Computed values

| Formula | Space group | Method | 450 nm reflectance [%] | 550 nm reflectance [%] | 633 nm reflectance [%] | 650 nm reflectance [%] |
|---|---|---|---|---|---|---|
| Ca2Ni3Si5 | Ibam, No. 72 | DFT-r2SCAN | 41 | 43 | 51 | 52 |